DFT results

crystal, symmetry, theory, alloy formation enthalpy from the R3 parent compounds MgZnSn2O6 and MgZnGe2O6 [meV per atom]
Mg2Zn2SnGe3O12, R3, PBE, 15.58